Q: What does r²SCAN+SOC give for a lanthanum dopant on a calcium site in CaPdCuZn (R3m) (1-in-8 replacement)?
A: The electronic density of states near the Fermi level (within about 0.4 eV) is 0.402 states/eV per atom.

Q: What does SCAN+rVV10 give for Ca2PtAuN (P4/mmm)?
A: The electronic density of states near the Fermi level (within about 0.4 eV) is 0.411 states/eV per atom.

Task: estimate the LDA result for La2RhNiB2N2 (P-4m2).
Answer: electronic density of states near the Fermi level (within about 0.4 eV) 0.298 states/eV per atom

Task: estimate the GGA-PBEsol result for a tin dopant on an aluminum site (next to 4 Pt) in Pt2CuAl3 (P-4m2) (1-in-12 replacement).
Answer: electronic density of states near the Fermi level (within about 0.4 eV) 0.394 states/eV per atom

Task: estimate the N12 result for a vanadium dopant on a tin site (6-fold site) in Pt2Sn3 (P6_3/mmc) (16.7% V substitution).
Answer: electronic density of states near the Fermi level (within about 0.4 eV) 0.598 states/eV per atom, electron spin polarization in an energy window around E_F 22.64 %, M_tot per cell 0.984 μB and highest spin magnetic moment among all atomic sites 1.197 μB

Task: estimate the LAK result for rock-salt YP.
Answer: electronic density of states near the Fermi level (within about 0.4 eV) 0.053 states/eV per atom

Task: estimate the optB86b-vdW result for a neutral V-on-Zr antisite in ZrV4W (F-43m) (24-atom cell).
Answer: electronic density of states near the Fermi level (within about 0.4 eV) 1.237 states/eV per atom

Q: What does MVS give for N substituting for O in RbYbO2 (R-3m) (1 in 14)?
A: The electronic density of states near the Fermi level (within about 0.4 eV) is 0.293 states/eV per atom.

Q: What does rMS-RPBEl give for a neutral iridium monovacancy in VWIr2 (P4/mmm) (32-atom host supercell)?
A: The electronic density of states near the Fermi level (within about 0.4 eV) is 0.763 states/eV per atom.

Task: estimate the GGA-PBEsol result for B substituting for N (site 3 of 5) in Ti4Mo4C3N5 (P3m1) (20% B).
Answer: electronic density of states near the Fermi level (within about 0.4 eV) 0.580 states/eV per atom

Q: What does GGA-PBEsol give for Co6AlGe (P4/mmm)?
A: The electronic density of states near the Fermi level (within about 0.4 eV) is 1.210 states/eV per atom, the electron spin polarization in an energy window around E_F is -64.03 % and the highest spin magnetic moment among all atomic sites is 1.635 μB.

Q: What does r²SCAN-L give for an iron dopant on a nickel site in Nb3Ni (Pm-3n) (1-in-8 replacement)?
A: The electronic density of states near the Fermi level (within about 0.4 eV) is 1.091 states/eV per atom.

Q: What does r²SCAN give for Sr3CaAl8 (Cm)?
A: The electronic density of states near the Fermi level (within about 0.4 eV) is 0.459 states/eV per atom.

Q: What does HSE06 give for PtBiSe (P2_13)?
A: The electronic density of states near the Fermi level (within about 0.4 eV) is 0.361 states/eV per atom.

Q: What does r²SCAN+D3(BJ)-ATM give for a platinum dopant on a palladium site in VPd3 (P6_3/mmc) (1-in-18 replacement)?
A: The electronic density of states near the Fermi level (within about 0.4 eV) is 0.742 states/eV per atom, the electron spin polarization in an energy window around E_F is 51.88 %, the M_tot per cell is 7.552 μB and the highest spin magnetic moment among all atomic sites is 1.413 μB.

Task: estimate the HISS result for a neutral Te-on-In antisite (site 2 of 2) in In3Ga2Te5 (C2/m) (30-atom cell).
Answer: electronic density of states near the Fermi level (within about 0.4 eV) 0.350 states/eV per atom

Q: What does r²SCAN+rVV10 give for WRh3 (P6_3/mmc)?
A: The electronic density of states near the Fermi level (within about 0.4 eV) is 0.672 states/eV per atom.

Q: What does GGA-PBEsol give for a neutral nickel monovacancy in Ti2RhNiSb2 (R3m) (24-atom host supercell)?
A: The electronic density of states near the Fermi level (within about 0.4 eV) is 0.610 states/eV per atom.

Task: estimate the GGA-PBEsol result for a bismuth dopant on a scandium site (site 2 of 2) in Sc6SiSe3S2 (C2/m) (1-in-18 replacement).
Answer: electronic density of states near the Fermi level (within about 0.4 eV) 0.454 states/eV per atom

Task: estimate the BEEF-vdW result for a copper dopant on a platinum site (next to 2 Mo, 6 Ni and 4 Pt) in MoPt6Ni5 (Cmmm) (1-in-18 replacement).
Answer: electronic density of states near the Fermi level (within about 0.4 eV) 1.163 states/eV per atom, electron spin polarization in an energy window around E_F -22.82 % and highest spin magnetic moment among all atomic sites 0.499 μB

Q: What does LDA give for Cr2MoVN4 (P-6m2)?
A: The electronic density of states near the Fermi level (within about 0.4 eV) is 0.550 states/eV per atom.

Q: What does SCAN+rVV10 give for a nickel dopant on a platinum site (10-fold site) in MoPt2Si3 (Pmc2_1) (1-in-8 replacement)?
A: The electronic density of states near the Fermi level (within about 0.4 eV) is 0.219 states/eV per atom.

Task: estimate the GGA-PBEsol result for Sc2C (P-3m1).
Answer: electronic density of states near the Fermi level (within about 0.4 eV) 0.828 states/eV per atom

Q: What does r²SCAN give for a neutral tantalum monovacancy (site 2 of 3) in ZrTa5Mo6 (C2/m) (24-atom host supercell)?
A: The electronic density of states near the Fermi level (within about 0.4 eV) is 0.928 states/eV per atom.